DFT results

Q: What does r2SCAN+rVV10 give for amorphous Si52B37Sr11 oxide (remark: a learned potential made the glass)?
A: The gravimetric density is 2.424 g/cc, the Young's modulus of elasticity is 44.7 GPa, the mean cation coordination number is 3.96, the mean bond distance is 1.741 Å and the formation energy is -2.86 eV per atom.

Q: What does r²SCAN give for melt-quenched amorphous Hf0.46Ta0.27Nb0.16Zr0.11O2.21 (remark: a learned potential made the glass)?
A: The ε_s is 19.0.

Q: What does r2SCAN with HSE06's shift give for melt-quenched amorphous Se0.54Sb0.46 (remark: a learned potential made the glass)?
A: The refractive index (1550 nm) is 3.748.

Task: estimate the r2SCAN with HSE06's shift result for melt-quenched amorphous Si0.93Al0.07Ox (remark: a learned potential made the glass).
Answer: calculated Tauc band gap 7.49 eV and refractive index (633 nm) 1.484

Task: estimate the r2SCAN with HSE06's shift result for melt-quenched amorphous Ge0.42Se0.34Sb0.24 (remark: a learned potential made the glass; this method failed a lab check: Tauc gap, between like materials).
Answer: calculated Tauc band gap 0.575 eV

Q: What does r2SCAN with HSE06's shift give for glassy 71.7HfO<sub>2</sub>-15.6Al<sub>2</sub>O<sub>3</sub>-12.7ZrO<sub>2</sub> (mol%) (remark: a learned potential made the glass)?
A: The calculated Tauc band gap is 5.50 eV and the refractive index (633 nm) is 2.039.

Q: What does r2SCAN+rVV10 give for melt-quenched amorphous Si0.6H0.33O0.07 (density 1.896 g/cm³) (remark: a learned potential made the glass)?
A: The Young's modulus of elasticity is 52.8 GPa, the average CN is 3.79, the mean bond distance is 2.259 Å, the formation energy is -0.131 eV per atom and the scalar pressure is 0.97 GPa.

Q: What does r2SCAN with HSE06's shift give for melt-quenched amorphous hafnium scandium oxynitride (Hf0.75Sc0.25O1.659N0.144) (remark: a learned potential made the glass)?
A: The calculated Tauc band gap is 4.26 eV and the refractive index (633 nm) is 2.169.

Q: What does r2SCAN+rVV10 give for melt-quenched amorphous Al0.5Si0.34B0.16O1.67 (remark: a learned potential made the glass)?
A: The gravimetric density is 2.560 g/cc, the Young's modulus of elasticity is 80.9 GPa, the mean cation coordination number is 4.01, the mean bond distance is 1.683 Å and the formation energy is -2.97 eV per atom.

Task: estimate the r2SCAN+rVV10 result for melt-quenched amorphous Hf0.54Sr0.32Nb0.14O1.75 (remark: a learned potential made the glass).
Answer: gravimetric density 7.039 g/cc, Young's modulus of elasticity 97.4 GPa, mean cation coordination number 6.37, mean bond distance 2.258 Å and formation energy -3.51 eV per atom

Q: What does r2SCAN+rVV10 give for melt-quenched amorphous Bi0.65Pb0.35O1.33 (remark: a learned potential made the glass)?
A: The gravimetric density is 8.269 g/cc, the Young's modulus of elasticity is 31.7 GPa, the mean cation coordination number is 4.44, the mean bond distance is 2.275 Å and the formation energy is -1.23 eV per atom.

Task: estimate the r2SCAN+rVV10 result for melt-quenched amorphous aluminum silicon oxynitride (Al0.61Si0.39O1.571N0.083) (remark: a learned potential made the glass).
Answer: gravimetric density 2.811 g/cc, Young's modulus of elasticity 118 GPa, mean cation coordination number 4.25, mean bond distance 1.745 Å and formation energy -2.98 eV per atom

Q: What does r2SCAN+rVV10 give for melt-quenched amorphous Zr0.56Al0.44O1.78 (remark: a learned potential made the glass)?
A: The gravimetric density is 4.667 g/cc, the Young's modulus of elasticity is 151 GPa, the mean cation coordination number is 5.70, the mean bond distance is 2.014 Å and the formation energy is -3.48 eV per atom.

Task: estimate the r2SCAN with HSE06's shift result for melt-quenched amorphous Se0.75Ge0.13S0.12 (remark: a learned potential made the glass; this method failed a lab check: Tauc gap, between like materials).
Answer: calculated Tauc band gap 1.79 eV

Q: What does r²SCAN give for melt-quenched amorphous Sn0.54Hf0.26Si0.12W0.08O2.08 (remark: a learned potential made the glass)?
A: The ε_s is 13.2.

Q: What does r²SCAN give for melt-quenched amorphous Zn0.56Sn0.24W0.2O1.64 (remark: a learned potential made the glass)?
A: The ε_s is 12.9.

Task: estimate the r2SCAN with HSE06's shift result for melt-quenched amorphous La0.57Zr0.29Hf0.14O1.71 (remark: a learned potential made the glass).
Answer: calculated Tauc band gap 5.22 eV and refractive index (633 nm) 2.091

Task: estimate the r2SCAN+rVV10 result for melt-quenched amorphous Zn0.46In0.26Zr0.15Ga0.13O1.34 (remark: a learned potential made the glass).
Answer: gravimetric density 5.879 g/cc, Young's modulus of elasticity 106 GPa, mean cation coordination number 4.96, mean bond distance 2.053 Å and formation energy -2.07 eV per atom

Task: estimate the HSE result for melt-quenched amorphous S0.55As0.27Ge0.18 (remark: a learned potential made the glass).
Answer: calculated band gap E_g excluding band-tail states 2.67 eV

Task: estimate the r2SCAN with HSE06's shift result for amorphous Ba31Hf28Si21Nb20 oxide (remark: a learned potential made the glass).
Answer: calculated Tauc band gap 4.77 eV and refractive index (633 nm) 1.874

Task: estimate the r²SCAN result for amorphous Hf85Mg15 oxide (remark: a learned potential made the glass).
Answer: ε_s 18.6

Task: estimate the r²SCAN result for a-Fe0.64Si0.2B0.16 (remark: a learned potential made the glass).
Answer: gravimetric density 6.635 g/cc, average CN 11.8, mean bond distance 2.473 Å and formation energy -0.0557 eV per atom

Q: What does HSE give for amorphous Si68Al20La12 oxide (remark: a learned potential made the glass)?
A: The calculated band gap E_g including band-tail states is 5.78 eV.

Task: estimate the r²SCAN result for melt-quenched amorphous indium tin oxide (Sn/(In+Sn) = 0.05) (remark: a learned potential made the glass).
Answer: ε_s 17.5